{"formula": "cubic PdRh₇", "sg": "Fm3̄m", "case": "Au dopant on a Pd site, 1 out of 4", "xc": "OFR2", "remark": "doubtful: it includes the strain energy of another functional's geometry", "ΔE_sub [eV]": 0.53}
{"formula": "tetragonal CdGe₂Y₂", "sg": "P4/mbm", "case": "Ga dopant on a Cd site, 1 out of 6", "xc": "DFT-r2SCAN", "ΔE_sub [eV]": 0.17}
{"formula": "rhombohedral graphite (carbon)", "sg": "R3̄m", "case": "S substitutional, 1 out of 50", "xc": "DFT-HSE06", "remark": "doubtful: it includes the strain energy of another functional's geometry", "ΔE_sub [eV]": 4.01}
{"formula": "BaPd3Ga4", "sg": "P4/mmm", "case": "Zn substituting for Ga, 1 in 16", "xc": "DFT-r2SCAN", "ΔE_sub [eV]": 0.34}
{"formula": "cubic Ba₂Ga₆IrRu", "sg": "Fm3̄m", "case": "Pd dopant on a Ru site, 1 out of 4", "xc": "MACE-MPA-0 (machine-learned potential)", "ΔE_sub [eV]": -0.48}
{"formula": "niobium", "case": "Fe substitutional, 1 out of 32", "xc": "DFT (LDA)", "remark": "doubtful: it includes the strain energy of another functional's geometry", "ΔE_sub [eV]": -0.04}
{"formula": "orthorhombic barium hafnium sulfide", "sg": "Cmmm", "case": "Se dopant on a S site (6-fold site), 1 out of 18", "xc": "DFT-r2SCAN", "ΔE_sub [eV]": 0.48}
{"formula": "trigonal Bi₄GeTe₇", "sg": "P3̄m1", "case": "Rh dopant on a Bi site (site 2 of 2), 1 out of 16", "xc": "DFT-HSE06", "remark": "doubtful: it includes the strain energy of another functional's geometry", "ΔE_sub [eV]": -0.04}
{"formula": "monoclinic AlAs₂Ga₂P", "sg": "C2", "case": "Pb dopant on a Ga site (next to 3 As and 1 P), 1 out of 12", "xc": "DFT-HSE06", "remark": "doubtful: it includes the strain energy of another functional's geometry", "ΔE_sub [eV]": 2.35}
{"formula": "trigonal S₇SeSn₂Ta₂", "sg": "P3m1", "case": "Sb dopant on a S site (site 1 of 7), 1 out of 28", "xc": "DFT-r2SCAN", "remark": "doubtful: it includes the strain energy of another functional's geometry", "ΔE_sub [eV]": 2.29}
{"formula": "tetragonal Ga₂Mg₆Sr", "sg": "P4/mmm", "case": "In dopant on a Mg site (site 1 of 3), 1 out of 24", "xc": "DFT-r2SCAN", "ΔE_sub [eV]": -0.52}
{"formula": "chalcopyrite copper indium sulfide", "case": "Bi dopant on an In site, 1 out of 8", "xc": "DFT (LDA)", "remark": "doubtful: it includes the strain energy of another functional's geometry", "ΔE_sub [eV]": 1.76}